With HSE06-D3(BJ)//r2SCAN+rVV10 with a ωB97M-V cluster correction, we obtain for the etch step (*Ge)(*GeH)2Ge(OCH3) + HCl(g) → (*Ge)(*GeH)GeCl(OCH3) + *GeH2 (HCl breaking the Ge-Ge chain bond) on (110)-oriented germanium in which every top surface atom carries one H atom (1.36 nm² cell) (remark: not checked against measurements) an adsorption energy E_ads before reaction (negative = exothermic) of -0.29 eV and a ΔE (separated reactants → product) of 0.50 eV.
Calculations on the aqueous cleavage of the In-As bond of InCl2(H2O)-AsH2 (a cluster model of InAs) by H3PO4 (3 further explicit waters, etchant at 1 mol/L, a path on which the metal first binds the new group) with ωB97M-V/C-PCM//B3LYP-D4 (remark: this method missed its lab check; the change with temperature is unreliable; the metal has fewer neighbors than in many solids, so may react far more easily than its film; the metal may hold too few waters; ωB97M-V's barriers on metals are below measured ones) yield a log10 k (Eyring, per bond, k in s⁻¹, 80 °C, 1 M etchant) of 3.2 and a log10 k (Eyring, per bond, k in s⁻¹, 160 °C, 1 M etchant) of 3.3.
With rev-vdW-DF2, we obtain for the reaction 3/2 [RhCl(CO)2]2(g) + 8 SiH2I2(g) → Rh3Si4(s) + 4 SiI4(g) + 6 CO(g) + 13/2 H2(g) + 3 HCl(g) (remark: this method missed its lab check, putting depositions too far uphill) a reaction energy (electronic) of -0.64 eV, a ΔG_rxn (200 °C, each gas at 1 bar) of -6.42 eV, a ΔG_rxn (300 °C, each gas at 1 bar) of -7.50 eV and a ΔG_rxn (400 °C, each gas at 1 bar) of -8.58 eV.
With LDA + Kubo-Greenwood on PBEsol geometries, we obtain for randomly placed Ge atoms on Rh sites in Rh [Fm-3m] (2.9 per 100 lattice sites, atoms at rest, averaged over directions) a residual (zero-temperature) resistivity of 10.3 μΩ·cm and a residual electrical resistivity normalized by defect concentration of 3.6 μΩ cm per % of sites.
Calculations on the reaction O-Zr(MeCp)2(OMe)* + O3 → O-Zr(MeCp)(OMe)(MeCpO3)* (oxidant's insertion; following O-H* + Zr(MeCp)2Me(OMe) → O-Zr(MeCp)2(OMe)* + CH4; the grafted Zr is bonded to one O of the surface) on low-cristobalite SiO2(101) with 4.9 single silanol groups per square nanometre (1.63 nm² cell) with transition-state theory on rev-vdW-DF2//r2SCAN+rVV10 (remark: not checked against measurements; one determinant describes ozone poorly) yield a log10 of the surface reaction rate constant in s⁻¹, starting from the adsorbed state, at 100 °C of 11.3, a log10 of the surface reaction rate constant in s⁻¹, starting from the adsorbed state, at 200 °C of 11.6, a log10 of the surface reaction rate constant in s⁻¹, starting from the adsorbed state, at 300 °C of 11.8 and a log10 of the surface reaction rate constant in s⁻¹, starting from the adsorbed state, at 400 °C of 11.9.
Calculations on a Hf_{Al} center in theta-aluminum oxide [C2/m, monoclinic] (charge 0, spin 1/2, on the Al site with 6 O at a mean 1.93 Å, about Cs symmetry, nucleus: Al with 4 O at 1.76 to 1.79 Å, 3.0 Å from the atom with the most spin, mean of 2 alike) with r2SCAN on HSE06 geometries (remark: the sign means little, as η is near 1) yield a quadrupole coupling constant CQ(²⁷Al) of -4.76 MHz.
Calculations on cyclo[C(CH2CO)CHCHCHCH]* → cyclo[C(CH2C)CHCHCHCH]* + O* on Ir(100) with r2SCAN+rVV10//rev-vdW-DF2 (remark: the same calculation in rev-vdW-DF2 missed its lab check) yield an activation energy from the adsorbed reactant of 0.88 eV.
With r2SCAN ΔSCF on r2SCAN+rVV10 geometries, we obtain for an O atom (in Cl2HOSi; bonded to H and Si; donating an H bond to O) of the adsorbed product of the step O-SiCl3* + H2O → O-SiCl2(OH)* + HCl (earlier: SiCl4 binds at O-H and loses Cl as HCl) on am-InGaZnO4 with a surface OH concentration of 6.9 per nm² (coverage 0.86 per nm²) (remark: its lab check passed, but had no case like this; one small patch, and a learned potential made the glass; the surface is metastable, as it has a lower form; the product may have lower forms) an EB(O 1s) (adsorbate-free surface E_vac = 0, calibrated to one experimental line) of 536.84 eV, a ΔBE(O 1s) vs. the substrate peak of 2.30 eV, an initial-state term of ΔEB(O 1s) relative to the substrate line of 0.35 eV and a core-hole screening contribution to the O 1s BE shift relative to the substrate signal of 1.95 eV.